Simulation summary

Ga4Al3N3P4 (space group Cm), C substituting for N (next to 4 Al), 1 in 9 | hybrid DFT (HSE06) (remark: doubtful) | net spin moment of the cell: 0.000 μB | largest spin moment on one atom: 0.058 μB
Hf4Ag3AuCu16 (space group P-43m) | MACE-MPA-0 (machine-learned potential) | shear modulus (Hill average): 61.65 GPa | Young's modulus (Hill average): 160.7 GPa | highest zone-centre vibration of the computed cell: 297.8 cm⁻¹ | energy of mixing from HfAuCu4 and HfAgCu4 in the F-43m structure: -1.032 meV/atom | Poisson's ratio (Hill average): 0.303 | longitudinal speed of sound in a polycrystal: 4.443 km/s
Rh3NiAl4 (space group P4/mmm) | SCAN | density of states within about 0.4 eV of the Fermi level: 0.349 states/eV per atom
Ag3GaBi3S8 (space group R-3m) | r2SCAN+D3(BJ)+SOC | density of states within about 0.4 eV of the Fermi level: 0.266 states/eV per atom
KReCl6 (space group Fm-3m) | DFT (LDA) | calculated band gap: 0.00 eV
Ag3PSe4 (space group Pmn21) | PET-MAD-S 1.6 (machine-learned potential) | formation energy: -0.17 eV/atom
V5Cu (space group Cmmm) | DFT-PBEsol | bulk modulus: 193 GPa
Hf5N4 (space group R-3m) | DFT (r2SCAN) | lattice constant a: 3.190 Å | lattice constant c: 39.40 Å
RuPdZnGa (space group F-43m), (110) face, 8.5 Å film | DFT-PBEsol | density of states within about 0.2 eV of the Fermi level: 0.568 states/eV per atom
CoMoP2 (space group P63/mmc), neutral Mo-on-P antisite, 32-atom cell | r2SCAN+rVV10 | density of states within about 0.4 eV of the Fermi level: 0.362 states/eV per atom
Ti4O5 (space group I4/m), bromine replacing oxygen (4-fold site), 1 in 20 | hybrid DFT (HSE06) | density of states within about 0.4 eV of the Fermi level: 0.222 states/eV per atom
Cr3GaHfSe8 (space group R3m), neutral H interstitial, 26-atom cell | DFT (r2SCAN) (remark: doubtful: the moment doesn't fit the electron count, so bands are partly filled on this k-mesh) | net spin moment of the cell: 18.46 μB | largest spin moment on one atom: 3.131 μB